PBEsol run on YScAu4 [C2/m, No. 12] finished: lowest optical phonon frequency at Γ (imaginary shown as negative) = 67.07 cm^-1
PBEsol run on V3Te [Pm-3n, No. 223] (remark: without LO-TO splitting) finished: top zone-centre optical mode = 294 cm^-1
MACE-MPA-0+D3(BJ) (machine-learned potential) run on TeAsBr [P63mc] finished: lowest optical phonon frequency at Γ (imaginary shown as negative) = 18.17 cm^-1
OFR2 run on half-Heusler HfNiPb finished: electron band mass = 0.53 mₑ
LDA run on In2SnSe5 [P1, No. 1] finished: calculated bandgap energy = 0.68 eV
HSE06+D3(BJ) run on Sn2ZrS4Se2 [P3m1, No. 156] finished: E_form = -0.93 eV atom⁻¹
PET-OMAD-S (machine-learned potential) run on In4Al3P6As [R3m, No. 160] finished: Voigt–Reuss–Hill shear modulus = 33.57 GPa, VRH-averaged elastic modulus E = 86.84 GPa, second-order elastic constant C11 = 121.5 GPa, second-order elastic constant C12 = 47.55 GPa, second-order elastic constant C13 = 39.74 GPa, second-order elastic constant C33 = 133.7 GPa
LDA run on Sn3SiGe4 [Cm], at 2 GPa finished: average volume per atom = 24.8 Å^3/atom